formula	case	method	remark	result
O vacancy with added H near the interface of HfO2/SiO2 on Si0.75Ge0.25(001) strained to Si	on the amorphous SiO2 side, 0.1 Å from interface 1 between SiO2 and the top (001) face of Si0.75Ge0.25	HSE06	one site in one model; this method missed its lab check	+1/-1 CTL relative to the Si0.75Ge0.25 VBM 0.61 eV
a Si dangling bond (backed by three O) near the interface of nitrided SiO2 on Si0.75Ge0.25(110) strained to Si	6.1 Å into the amorphous SiO2 from interface 1	HSE06	one site in one model; this method missed its lab check	+1/0 CTL relative to the Si0.75Ge0.25 VBM 0.09 eV; EC − Et (+1/0, Si0.75Ge0.25) 0.80 eV; (+1/0) charge transition level above the VBM of amorphous SiO2 3.94 eV; E_CBM(a-SiO2) − ε(+1/0) 3.54 eV
V_Si near the interface of Si0.75Ge0.25 grown pseudomorphically on Si(001)	Δz = 3.4 Å into Si from interface 1, site with coordination 4 (all Si)	HISS	one site in one model; a nearby site is lower; a lower state of another sort isn't counted; the same calculation in HSE06 missed its lab check	+1/0 CTL relative to the Si0.75Ge0.25 VBM 0.20 eV; 0/-1 CTL relative to the Si0.75Ge0.25 VBM 0.61 eV